{"formula": "In2S", "sg": "Fmm2", "xc": "vdW-DF3-opt1", "N(E) within ~0.2 eV of EF [states/eV per atom]": 0.245, "mean Fermi velocity ⟨vF⟩ [10⁵ m/s]": 6.537}
{"formula": "ScTaFeGe2", "sg": "C2/m", "case": "on the lattice of ScZrFeGe2", "xc": "AM05", "N(E) within ~0.2 eV of EF [states/eV per atom]": 0.571}